DFT results

Crystal & Case & Method & Remark & Result \\
\hline
amorphous WO3 with 4.1 OH per nm² (a model of tungsten's native oxide) & reaction O-H* + HfI4 → O-HfI3* + HI, 1.46 nm² cell, gas at 10 Pa & transition-state theory on r²SCAN+rVV10 & not checked against measurements; one patch of a glass that a learned potential made & k$_B$ T² d ln k$_{des}$/dT for the gaseous product at 250 °C 0.30 eV; log10 of the product desorption prefactor in s⁻¹ (250 °C) 14.5; base-10 logarithm of the product desorption rate constant in s⁻¹ at 250 °C 11.7 \\
methylated amorphous SiO2 (a model of SiOCH), with 2.8 Si-CH3 and 1.4 OH per nm², carrying the product of O-H* + Ru(PhEt)(Et-chd) → O-Ru(PhEt)(Et-chd·H)* & reaction Ru(PhEt)(Et-chd·H)* + H2 → Ru(Et-chd·H)(H2)* + PhEt (with further changes of bonds), 1.45 nm² cell, gas at 10 Pa & transition-state theory on r²SCAN+rVV10 & not checked against measurements; a structure isn't fully relaxed; one patch of a glass that a learned potential made; other bonds change too; the slab may have a lower form; with estimated vibrations & k$_B$ T² d ln k$_{des}$/dT for the gaseous product at 250 °C 0.41 eV; log10 of the product desorption prefactor in s⁻¹ (250 °C) 16.8; base-10 logarithm of the product desorption rate constant in s⁻¹ at 250 °C 12.8 \\
hydroxylated monoclinic ZrO2(-111), with 4.5 bridging OH per nm² & reaction C3H9OSi* + H2 → C3H10OSi + H* at a full inhibitor layer of (dimethylamino)trimethylsilane (bound by SiMe3(NMe2) + H* → SiC3H9* + C2H7N; 3.0 per nm²), 1.33 nm² cell, gas at 10 Pa & transition-state theory on ωB97M-V//r²SCAN+rVV10 & r2SCAN+rVV10 missed its lab check on layers' densities and losses & k$_B$ T² d ln k$_{des}$/dT for the gaseous product at 250 °C 1.04 eV; base-10 logarithm of the product desorption rate constant in s⁻¹ at 250 °C 8.0 \\
amorphous HfO2 with 6.7 OH per nm² & reaction O-H* + Ru(EtCp)(dmpd) → O-Ru(EtCp)* + Hdmpd (Ru(EtCp)(dmpd) = (2,4-dimethylpentadienyl)(ethylcyclopentadienyl)ruthenium), 1.19 nm² cell, gas at 10 Pa & transition-state theory on rev-vdW-DF2//r²SCAN+rVV10 & not checked against measurements; one patch of a glass that a learned potential made & k$_B$ T² d ln k$_{des}$/dT for the gaseous product at 250 °C 1.01 eV; base-10 logarithm of the product desorption rate constant in s⁻¹ at 250 °C 10.3 \\
amorphous Si$_3$N$_4$ with surface densities of 4.3 NH$_2$ and 4.3 NH per nm² & reaction N-H* + SiMe3(NHSiMe3) → N-SiMe3* + SiMe3(NH2) (SiMe3(NHSiMe3) = hexamethyldisilazane), 1.16 nm² periodic slab, gas held at 10 Pa & transition-state theory on HSE06-D3(BJ)//r²SCAN+rVV10 & not checked against measurements; its edge-sharing tetrahedra may be unusually reactive; one patch of a glass that a learned potential made; the slab has a lower form & k$_B$ T² d ln k$_{des}$/dT for the gaseous product at 250 °C 0.82 eV; base-10 logarithm of the product desorption rate constant in s⁻¹ at 250 °C 10.4 \\
a-Ta$_2$O$_5$ with an OH site density of 4.7 sites/nm² & reaction OH* + EtOH → OEt* + H2O (EtOH = ethanol), 1.27 nm² periodic slab, gas held at 10 Pa & transition-state theory on HSE06-D3(BJ)//r²SCAN+rVV10 & not checked against measurements; one patch of a glass that a learned potential made; the slab has a lower form & k$_B$ T² d ln k$_{des}$/dT for the gaseous product at 250 °C 0.44 eV; base-10 logarithm of the product desorption rate constant in s⁻¹ at 250 °C 11.5 \\
a-Al$_2$O$_3$ with an OH site density of 7.2 sites/nm² & reaction C3H9OSi* + H2O → C3H10OSi + OH* at a full inhibitor layer of (dimethylamino)trimethylsilane (bound by SiMe3(NMe2) + H* → SiC3H9* + C2H7N; 2.7 per nm²), 1.11 nm² periodic slab, gas held at 10 Pa & transition-state theory on ωB97M-V//r²SCAN+rVV10 & r2SCAN+rVV10 missed its lab check on layers' densities and losses; one patch of a glass that a learned potential made; other bonds change too; the slab has a lower form & k$_B$ T² d ln k$_{des}$/dT for the gaseous product at 250 °C 0.74 eV; base-10 logarithm of the product desorption rate constant in s⁻¹ at 250 °C 11.1 \\